Simulation summary

crystal & system & method & remark & result \\
\hline
thermal ALD of Rh on Rh(111) from Rh(Me-amd)(CO)2, then HI, then H2 & doses: 10 Pa for 2 s then 100 Pa for 10 s then 100 Pa for 10 s, with 5 s purges, Me-amd: N,N'-dimethylacetamidinate & a mean-field microkinetic model on r2SCAN+rVV10//rev-vdW-DF2 (worse than guessing on published processes) & this model missed its lab check; the model has no sink for the precursor's carbon, so any that stays limits growth; the slab's lower magnetic state isn't used; unlimited, CVD-like growth from an endless supply of gas, with solid C favoured & net Rh growth per cycle (400 °C) 12 atoms/nm² \\
thermal ALD of RhSi on Si-terminated MnP-type RhSi(011) (axes b < a < c) from Rh(acac)3, then Si3H8 & doses: 10 Pa for 2 s then 100 Pa for 10 s, with 5 s purges, acac: acetylacetonate & a mean-field microkinetic model on RPBE//rev-vdW-DF2 (worse than guessing on published processes) & this model missed its lab check; growth from the precursor alone may be false; the model has no sink for the precursor's carbon, so any that stays limits growth; no growth of RhSi; that may be false, as this functional puts deposition too far uphill; not yet steady & net Rh growth per cycle (200 °C) 0.00 atoms/nm²; net Si growth per cycle (200 °C) 0.021 atoms/nm²; net Rh growth per cycle (300 °C) 0.00 atoms/nm²; net Si growth per cycle (300 °C) 0.00 atoms/nm² \\